{"formula": "SmNi₄Sn₂", "sg": "I4/mcm", "xc": "r2SCAN", "remark": "4f moments left out", "magnetic moment per atom [μ_B/atom]": 0.00}